formula	space group	method	result
AuK₅IBr₃	Cm	r2SCAN	mean interatomic distance between iodine and its 6 nearest neighbouring atoms 3.469 Å; mean interatomic distance between bromine and its 6 nearest neighbouring atoms 3.327 Å
Ca₄TeSI₂	P2/m	r2SCAN	mean interatomic distance between iodine and its 6 nearest neighbouring atoms 3.326 Å
In₄Na₂ICl₅	C2/m	r2SCAN	mean interatomic distance between iodine and its 6 nearest neighbouring atoms 3.285 Å; mean interatomic distance between chlorine and its 6 nearest neighbouring atoms 3.100 Å
RbCsIBr	Imm2	r2SCAN	mean interatomic distance between iodine and its 6 nearest neighbouring atoms 3.739 Å